DFT results

According to PBEsol, MoNiP2 (space group P-3m1) (+1.6% equibiaxial strain in (0001)) has a density of states N(E) averaged over approximately E_F ± 0.2 eV of 0.288 states/eV per atom, an elastic strain energy of 6.799 meV atom⁻¹ and an average in-plane stress (tensile positive) of 5.248 GPa.
At the GFN1-xTB (tight binding) level, SnGe7 (space group Cm) (-1% equibiaxial strain in (001)) shows a density of states N(E) averaged over approximately E_F ± 0.2 eV of 0.033 states/eV per atom, an elastic strain energy of 1.807 meV atom⁻¹ and an average in-plane stress (tensile positive) of -1.095 GPa.
According to LDA, FeAgGa2 (space group Amm2) has a density of states N(E) averaged over approximately E_F ± 0.2 eV of 0.639 states/eV per atom, an average band velocity magnitude at E_F of 3.236 10⁵ m/s, a spin polarization ratio near the Fermi energy of -53.95 % and a largest atomic spin magnetic moment of 2.208 Bohr magnetons.
According to BLYP, Sr2CdFeO4 (space group I4/mmm) (-1.6% biaxial strain in the (100) plane) has a density of states N(E) averaged over approximately E_F ± 0.2 eV of 0.527 states/eV per atom, a spin polarization ratio near the Fermi energy of -71.10 % and a largest atomic spin magnetic moment of 2.481 Bohr magnetons.
At the PBE+D3(BJ) level, ScVAs3I3 (space group Pm) (+2.4% biaxial strain in the (001) plane) shows a density of states N(E) averaged over approximately E_F ± 0.2 eV of 0.519 states/eV per atom, a spin polarization ratio near the Fermi energy of 70.43 %, a largest atomic spin magnetic moment of 2.048 Bohr magnetons, an elastic strain energy of 6.095 meV atom⁻¹ and an average in-plane stress (tensile positive) of 1.398 GPa.
At the PBEsol level, Ta4Ru2N3 (space group C2/m) shows a density of states N(E) averaged over approximately E_F ± 0.2 eV of 0.596 states/eV per atom.
At the r²SCAN+rVV10 level, VSSe (space group P3m1) (+1.6% equibiaxial strain in (0001)) shows a density of states N(E) averaged over approximately E_F ± 0.2 eV of 0.388 states/eV per atom, a spin polarization ratio near the Fermi energy of 56.83 % and a largest atomic spin magnetic moment of 1.235 Bohr magnetons.
According to PBEsol, Fe6CoPt (space group P4/mmm) (+2% equibiaxial strain in (001)) has a density of states N(E) averaged over approximately E_F ± 0.2 eV of 0.619 states/eV per atom, a spin polarization ratio near the Fermi energy of -42.41 %, a largest atomic spin magnetic moment of 2.700 Bohr magnetons and an average in-plane stress (tensile positive) of 4.067 GPa.
At the optB88-vdW level, Sr2HfTaO6 (space group I4/m) shows a density of states N(E) averaged over approximately E_F ± 0.2 eV of 0.218 states/eV per atom.
At the LAK level, MoReP2Cl2 (space group P-6m2) (at 2 GPa) shows a density of states N(E) averaged over approximately E_F ± 0.2 eV of 0.663 states/eV per atom.
At the PBE level, Fe3AlH (space group Pm-3m) shows a density of states N(E) averaged over approximately E_F ± 0.2 eV of 0.666 states/eV per atom, a spin polarization ratio near the Fermi energy of -80.81 % and a largest atomic spin magnetic moment of 2.067 Bohr magnetons.
According to PBEsol, ScVZn2 (space group P4/mmm) (under +2.4% shear between [100] and [001]) has a density of states N(E) averaged over approximately E_F ± 0.2 eV of 0.862 states/eV per atom, an average band velocity magnitude at E_F of 2.025 10⁵ m/s, a spin polarization ratio near the Fermi energy of -15.04 %, a largest atomic spin magnetic moment of 1.346 Bohr magnetons, an elastic strain energy of 2.394 meV atom⁻¹ and a shearing stress of 2.028 GPa.
According to PBE, Zr2Ti3N5 (space group C2/m) has a density of states N(E) averaged over approximately E_F ± 0.2 eV of 0.421 states/eV per atom.
According to PBE, ZrMoC2 (space group R-3m) has a density of states N(E) averaged over approximately E_F ± 0.2 eV of 0.325 states/eV per atom and an average band velocity magnitude at E_F of 4.921 10⁵ m/s.
At the AM05 level, CuBiTe2 (space group R3m) shows a density of states N(E) averaged over approximately E_F ± 0.2 eV of 0.278 states/eV per atom.
According to LDA, L12 Pt3Pb has a density of states N(E) averaged over approximately E_F ± 0.2 eV of 0.276 states/eV per atom and an average band velocity magnitude at E_F of 3.116 10⁵ m/s.
In the lab, Fe (Im-3m) shows an ordered moment of 2.2 μB (for Fe, polarized neutron diffraction). According to PBE, bcc iron (space group Im-3m) has a density of states N(E) averaged over approximately E_F ± 0.2 eV of 0.965 states/eV per atom, an average band velocity magnitude at E_F of 3.970 10⁵ m/s, a spin polarization ratio near the Fermi energy of 45.85 % and a largest atomic spin magnetic moment of 2.200 Bohr magnetons.
According to PBE, a two-dimensional structure of ZrPbPBr (isotropic in-plane strain of +2.4%) has a density of states N(E) averaged over approximately E_F ± 0.2 eV of 0.440 states/eV per atom, an elastic strain energy of 8.701 meV atom⁻¹ and a mean in-plane 2D stress (positive = tensile) of 1.900 N/m.
At the PBE level, Y4PSe3 (space group Pm-3m) (in the unit cell of Y4PS3) (remark: doubtful) shows a density of states N(E) averaged over approximately E_F ± 0.2 eV of 0.361 states/eV per atom.
According to r2SCAN, Heusler Rh2CuSn (space group Fm-3m) (+3.6% equibiaxial strain in (001)) has a density of states N(E) averaged over approximately E_F ± 0.2 eV of 0.351 states/eV per atom, an average band velocity magnitude at E_F of 5.832 10⁵ m/s, an elastic strain energy of 23.10 meV atom⁻¹ and an average in-plane stress (tensile positive) of 7.414 GPa.
At the r2SCAN level, Ga2NP (space group R3m) (in the unit cell of Al2NP) shows a density of states N(E) averaged over approximately E_F ± 0.2 eV of 0.054 states/eV per atom.
At the PBE level, Ag6AlBi (space group Pmm2) (-0.75% uniaxial strain along [010]) shows a density of states N(E) averaged over approximately E_F ± 0.2 eV of 0.289 states/eV per atom.
At the PBEsol level, FeCoPdNi (space group Pmmm) (in the unit cell of FePtPdNi) shows a density of states N(E) averaged over approximately E_F ± 0.2 eV of 0.848 states/eV per atom, an average band velocity magnitude at E_F of 2.939 10⁵ m/s, a spin polarization ratio near the Fermi energy of -66.69 % and a largest atomic spin magnetic moment of 2.992 Bohr magnetons.
At the PBEsol level, PtCoNi2Si4 (space group Pm) (-0.8% uniaxial deformation along [010]) shows a density of states N(E) averaged over approximately E_F ± 0.2 eV of 0.273 states/eV per atom, an elastic strain energy of 0.310 meV atom⁻¹ and a longitudinal stress in uniaxial tension (+) or compression (−) of -0.711 GPa.
At the PBE level, SnSiSe4 (space group Cmmm) (in the unit cell of SnGeSe4) shows a density of states N(E) averaged over approximately E_F ± 0.2 eV of 0.379 states/eV per atom.
According to r2SCAN, CaNi2As2 (space group I4/mmm) has a density of states N(E) averaged over approximately E_F ± 0.2 eV of 0.465 states/eV per atom.
At the r2SCAN level, Ag2Cu3InSn2 (space group Pm) (+1% equibiaxial strain in (100)) shows a density of states N(E) averaged over approximately E_F ± 0.2 eV of 0.322 states/eV per atom, an elastic strain energy of 1.092 meV atom⁻¹ and an average in-plane stress (tensile positive) of 1.023 GPa.
At the PBE level, Au2AlSn (space group P-6m2) shows a density of states N(E) averaged over approximately E_F ± 0.2 eV of 0.271 states/eV per atom and an average band velocity magnitude at E_F of 11.45 10⁵ m/s.
According to BLYP, Fe3Co3Mg2C2 (space group P4mm) has a density of states N(E) averaged over approximately E_F ± 0.2 eV of 0.675 states/eV per atom, a spin polarization ratio near the Fermi energy of -70.06 % and a largest atomic spin magnetic moment of 1.359 Bohr magnetons.
At the r2SCAN level, C15 CaPt2 shows a density of states N(E) averaged over approximately E_F ± 0.2 eV of 0.653 states/eV per atom and a temperature of fusion (T_fus) of 2158 K.
At the LDA level, Hf2Rh (space group I4/mcm) (+2% equibiaxial strain in (100)) shows a density of states N(E) averaged over approximately E_F ± 0.2 eV of 1.032 states/eV per atom.
According to LDA, PdNiSi2 (space group P21/m) (+1.5% biaxial strain in the (001) plane, other dimensions held) has a density of states N(E) averaged over approximately E_F ± 0.2 eV of 0.311 states/eV per atom.